{"compound": "perovskite BaTiO3:La,N (1 La_Ba + 1 N_O per 8 f.u.)", "system": "lowest-energy config. found, stress = 0, SG Cm, pseudocubic a ≤ b ≤ c", "method": "LDA", "remark": "not checked against measurements; includes local shifts around the defects", "average polar shift of Ti in the a direction [Å]": 0.050, "polar displacement parallel to b averaged over titanium sites [Å]": 0.050, "mean Ti polar displacement along the c axis [Å]": 0.087}
{"compound": "(Pb + F)-doped rutile TiO2 (16-f.u. cell, 1 Ti replaced with Pb, 2 O replaced with F)", "system": "most stable ordering identified (C2), optimized at zero stress, undistorted rutile axes labeled so that a ≤ b", "method": "LDA", "remark": "not checked against measurements; the rutile cell can't hold a distortion that may lower it; undoped rutile TiO2 comes out much too soft; includes local shifts around the defects", "average polar shift of Ti in the a direction [Å]": 0.001, "polar displacement parallel to b averaged over titanium sites [Å]": 0.001, "mean Ti polar displacement along the c axis [Å]": 0.000, "ionic polarisation using formal charges [μC/cm²]": 0.3}